Simulation summary

bare C54-phase TiSi2(001), surface Ti atom (bonded to H and 7 Si, and to C and Ga of the adsorbate; level with the adsorbate-free surface's top heavy atom) beside reacted GaMe3 (split into C2H6Ga (on Si and Ti) and CH3 (on Si and Ti)), coverage 0.64 per nm² / r2SCAN ΔSCF on r2SCAN+rVV10 geometries (remark: its lab check passed, but had no case like this; the thin slab distorts; the surface is metastable, as it has a lower form; its calibration, in a metal, may not carry over; other products may be lower) / core-level Ti 2p3/2 binding energy (from the Fermi level, calibrated to one measured line): 453.85 eV
clean (100)-oriented TiN surface, surface Ti atom (bonded to 5 N, and to C of the adsorbate; level with the adsorbate-free surface's top heavy atom; one of 2 alike) beside intact adsorbed thiophene, coverage 0.86 per nm² / PBEsol ΔSCF on r2SCAN+rVV10 geometries (remark: its lab check passed, but had no case like this; its calibration, in a metal, may not carry over) / core-level Ti 2p3/2 binding energy (from the Fermi level, calibrated to one measured line): 454.93 eV